| compound | symmetry | method | remark | E_ads of NH₂ (r2SCAN) [eV] |
|---|---|---|---|---|
| orthorhombic Sc₄Sb₃Se | Cmmm | r²SCAN | −0.85 eV on another face | -0.33 |